First-principles data

an intermediate in the gas-phase ligand-exchange reaction TiHBr3 + BH3 → TiH2Br2 + BH2Br (singlet, with both the old and the new bonds) was studied in ωB97X-D3(BJ), where its r(Ti–Br) of the scissile bond equals 2.54 Å, its Ti–Br Mayer BO (bond cleaved in the reaction) equals 0.59, its r(B–H) of the scissile bond equals 1.25 Å, its B–H Mayer BO (bond cleaved in the reaction) equals 0.72, its r(Ti–H) for the bond made in the reaction equals 1.98 Å and its Mayer bond order (MBO) of the Ti–H bond created during the reaction equals 0.24.